Calculated properties

Zr2S3 [P-31c, #163], titanium substituting for zirconium (site 2 of 3), 1 in 16 / r2SCAN+SOC / density of states within about 0.4 eV of the Fermi level: 0.442 states/eV per atom
MnSnF6 [P-1] / BEEF-vdW / largest spin moment on one atom: 4.593 μB
SrCaAuAg [F-43m, #216] / r²SCAN / energy of formation: -0.51 eV per atom
Fe5PtPd2Ni2 [P4mm], Co substituting for Fe (next to 4 Fe, 4 Ni and 4 Pd), 20% Co / HSE / density of states within about 0.4 eV of the Fermi level: 0.387 states/eV per atom / spin polarisation near the Fermi level: -44.55 % / net spin moment of the cell: 18.18 μB / largest spin moment on one atom: 3.536 μB
L12 VPd3, iron substituting for vanadium, 1 in 8 / mBEEF / density of states within about 0.4 eV of the Fermi level: 0.953 states/eV per atom / spin polarisation near the Fermi level: 49.78 % / largest spin moment on one atom: 3.571 μB
GaAl4B3P8 [Cm, #8], neutral native gallium interstitial, 32-atom cell, from the pure elements / HSE (remark: doubtful: it includes the strain energy of another functional's geometry) / defect formation energy: 3.35 eV
Lu3Sc3Al2N [Fmm2, #42] / N12 / density of states within about 0.4 eV of the Fermi level: 0.813 states/eV per atom / energy of mixing from Sc6Al2N and Lu6Al2N in the Fm-3m structure: 12.54 meV/atom
VW5N6 [P-6m2, #187] / r2SCAN+D3(BJ)-ATM / density of states within about 0.4 eV of the Fermi level: 0.478 states/eV per atom
Sc3Ru2Cu [P4/mmm] / GGA-PBEsol / lowest optical phonon at the zone centre (negative if imaginary): 95.13 cm⁻¹
BaPt4B4 [I4/m, #87], aluminum substituting for boron, 1 in 12 / rev-vdW-DF2 (remark: doubtful: it includes the strain energy of another functional's geometry) / substitution energy: -0.57 eV
Ca3YHf2As6 [C2/m], (010) surface, 5.9 Å film / r²SCAN / work function: 4.46 eV
TiPd4 [I4/m], (001) surface, 5.8 Å film / GGA-PBEsol / theoretical band gap: 0.00 eV
RbK3Cu2As2 [Pm], neutral Rb vacancy, 32-atom cell / DFT-LDA (remark: doubtful) / net spin moment of the cell: 0.221 μB / largest spin moment on one atom: 0.055 μB
Cd4HgTe5 [Cm, #8] / Stillinger-Weber (force field) / bulk modulus: 43 GPa
CrBr2 [P4_2/mnm, #136], (001) face, 9.4 Å film / r²SCAN (remark: doubtful) / theoretical band gap: 0.27 eV
La6NbO12 [R-3], (11-20) surface, 10.2 Å film / GGA-PBEsol / surface energy: 0.90 J/m²
double perovskite Ba2NiOsO6, yttrium substituting for barium, 1 in 8 / vdW-DF-cx (remark: doubtful: it includes the strain energy of another functional's geometry) / substitution energy: -0.49 eV
MoRu2Si [P4/mmm] / HSE / density of states within about 0.2 eV of the Fermi level: 0.393 states/eV per atom / mean Fermi velocity: 7.175 10⁵ m/s
Ba4AsP [P4/mmm, #123] / MS-PBEl / density of states within about 0.2 eV of the Fermi level: 0.590 states/eV per atom
Cd5SSeTe3 [Cm, #8], (010) face, 4.4 Å film / HSE / theoretical band gap: 2.82 eV
HfPtSi [P2_1/m, #11], neutral vacant platinum site (next to 6 Hf, 2 Pt and 4 Si), 36-atom cell / HSE / density of states within about 0.4 eV of the Fermi level: 0.215 states/eV per atom
LaYAg2 [P4/mmm] / SCAN+rVV10 / density of states within about 0.2 eV of the Fermi level: 0.711 states/eV per atom / mean Fermi velocity: 4.719 10⁵ m/s
Nb6Mo [C2/m, #12], (100) face, 10.2 Å film / r2SCAN+SOC / work function: 3.94 eV
pyrochlore-type In2Si2O7, mercury substituting for indium, 1 in 8 / DD-PBE0 (remark: doubtful: the moment doesn't fit the electron count, so bands are partly filled on this k-mesh) / theoretical widest gap near the Fermi level: 3.054 eV / theoretical gap between filled and empty levels: 0.000 eV / net spin moment of the cell: 0.500 μB / largest spin moment on one atom: 0.128 μB